{"compound": "Ga4NAs3", "space_group": "Amm2", "system": "neutral Ga interstitial, 32-atom cell", "method": "DFT-r2SCAN", "DOS within ~0.4 eV of EF [states/eV per atom]": 0.086}
{"compound": "rhombohedral Nb6Zn7", "space_group": "R-3m", "method": "DFT-r2SCAN", "lattice parameter a [Å]": 5.048, "c [Å]": 27.28}
{"compound": "beta-Si3N4", "system": "Ir substituting for Si (Ir_Si), substitution level 1/18", "method": "DFT-r2SCAN", "total magnetic moment per cell [Bohr magnetons]": 1, "largest on-site spin moment [Bohr magnetons]": 0.386}
{"compound": "orthorhombic Ni3Sn2Sb", "space_group": "Cmcm", "system": "(100) surface, d_slab = 5.9 Å", "method": "EV93", "electron work function [eV]": 3.87}
{"compound": "RbCaSb", "space_group": "P4/nmm", "system": "(100) surface, 13.3 Å film", "method": "DFT-PBEsol", "ionization potential (IP) [eV]": 3.54}
{"compound": "hexagonal VCo3", "space_group": "P6_3/mmc", "method": "MACE-MPA-0 (machine-learned potential)", "heat of formation [eV atom⁻¹]": -0.17}
{"compound": "orthorhombic HgZnS2", "space_group": "Pna2_1", "system": "(010) surface, d_slab = 11.9 Å", "method": "HSE12s", "calculated minimum direct energy gap [eV]": 2.418}
{"compound": "β-SrCN2", "system": "As substituting for N (As_N), substitution level 1/16", "method": "N12-SX", "calculated width of the largest electronic gap close to EF [eV]": 3.761, "calculated occupied-unoccupied gap [eV]": 3.761}
{"compound": "monoclinic Zr8NO3", "space_group": "C2/m", "system": "neutral interstitial C (C_i), 36 atoms per supercell, pure elements as reference", "method": "DFT-PBEsol", "formation energy E_f [eV]": -1.35}
{"compound": "K3NiO2", "space_group": "P42/mnm", "system": "neutral O interstitial, 24-atom cell, from the pure elements", "method": "r2SCAN+rVV10", "remark": "doubtful: it includes the strain energy of another functional's geometry", "formation energy E_f [eV]": -2.23}
{"compound": "orthorhombic TaFeIr6", "space_group": "Pmma", "method": "PET-OMat-S (machine-learned potential)", "remark": "not the ground state", "heat of formation [eV atom⁻¹]": -0.35}
{"compound": "tetragonal Mn3Pt12Ga", "space_group": "P4/mmm", "method": "DFT-r2SCAN", "remark": "doubtful: it includes the strain energy of another functional's geometry", "heat of formation [eV atom⁻¹]": -0.50}
{"compound": "orthorhombic Al2B3As3Sb2", "space_group": "Imm2", "method": "DFT-HSE06", "remark": "doubtful: it includes the strain energy of another functional's geometry", "heat of formation [eV atom⁻¹]": 0.10}
{"compound": "orthorhombic Ti5TaAl6", "space_group": "Cmmm", "system": "neutral Al-on-Ti antisite (Al_Ti) (next to 8 Al, 1 Ta and 3 Ti), supercell of 36 atoms", "method": "r2SCAN+SOC", "DOS within ~0.4 eV of EF [states/eV per atom]": 0.671}
{"compound": "Sc2Se3", "system": "Pb substituting for Sc (Pb_Sc) in a sheet, substitution level 1/14", "method": "DFT-r2SCAN", "remark": "doubtful", "conduction band minimum below the vacuum level [eV]": 6.18}
{"compound": "tetragonal Ti4Ga5Sn", "space_group": "P4/m", "system": "Hg substituting for Ga (Hg_Ga) (next to 5 Ga, 1 Sn and 6 Ti), substitution level 1/15", "method": "DFT-PBEsol", "DOS within ~0.4 eV of EF [states/eV per atom]": 0.561}
{"compound": "hexagonal YCuAl", "space_group": "P-62m", "method": "mBEEF", "DOS within ~0.4 eV of EF [states/eV per atom]": 0.499}
{"compound": "La2ScTiO6", "space_group": "P21/c", "system": "(010) surface, 5.7 Å film", "method": "DFT-r2SCAN", "E_surf [J/m2]": 1.17}
{"compound": "tetragonal NiCu3", "space_group": "I4/mmm", "system": "(100) surface, d_slab = 5.3 Å", "method": "DFT-PBEsol", "electron work function [eV]": 4.86}
{"compound": "tetragonal CsK3Te2Cl8I4", "space_group": "P-4m2", "method": "DFT-r2SCAN", "remark": "doubtful: the cell and its end members may not have kept one structure", "mixing energy relative to Cs2TeCl4I2 and K2TeCl4I2 in the I4/mmm structure [meV per atom]": 3.790}
{"compound": "orthorhombic AuAlS2", "space_group": "Ibam", "method": "vdW-DF2", "cell volume per atom [Å3/atom]": 24.3}
{"compound": "tetragonal SrZn2GeSi", "space_group": "I4mm", "system": "(100) surface, d_slab = 4.3 Å", "method": "r2SCAN+SOC", "remark": "doubtful: it includes the strain energy of another functional's geometry", "E_surf [J/m2]": 0.91}
{"compound": "rhombohedral Ir3RuO8", "space_group": "R-3", "method": "DFT-PBEsol", "heat of formation [eV atom⁻¹]": -0.88}
{"compound": "A15 Nb3Sn", "space_group": "Pm-3n", "system": "Li substituting for Nb (Li_Nb), substitution level 1/24", "method": "PET-MAD-S 1.6 (machine-learned potential)", "substitution energy E_sub [eV]": 0.98}
{"compound": "rhombohedral CaNi4O8", "space_group": "R-3m", "system": "Si substituting for Ni (Si_Ni) (site 2 of 2), substitution level 1/8", "method": "DFT-r2SCAN", "substitution energy E_sub [eV]": -5.50}
{"compound": "hexagonal BaGa3", "space_group": "P6_3/mmc", "system": "(10-11) surface, d_slab = 3.6 Å", "method": "r2SCAN+D3(BJ)", "remark": "doubtful: it includes the strain energy of another functional's geometry", "E_surf [J/m2]": 0.65}
{"compound": "orthorhombic BaAg2GeS4", "space_group": "I222", "system": "(001) surface, d_slab = 11.9 Å", "method": "PET-OMat-S (machine-learned potential)", "E_surf [J/m2]": 0.24}
{"compound": "orthorhombic ZrMoSi", "space_group": "Pnma", "method": "vdW-DF", "DOS within ~0.4 eV of EF [states/eV per atom]": 0.484}
{"compound": "orthorhombic black P", "system": "N substitutional (N_P), substitution level 1/24", "method": "rev-vdW-DF2", "DOS within ~0.4 eV of EF [states/eV per atom]": 0.068}
{"compound": "Sr3CaS4", "space_group": "Cmmm", "method": "GAM", "cell volume per atom [Å3/atom]": 27.1}
{"compound": "barite-type BaCrO4", "method": "DFT-HSE06", "calculated minimum direct energy gap [eV]": 4.580, "lab value": "band gap 2.63 eV"}
{"compound": "trigonal KFeMo2O8", "space_group": "P-3m1", "system": "(10-10) surface, d_slab = 9.8 Å", "method": "DFT-PBEsol", "largest on-site spin moment [Bohr magnetons]": 2.673}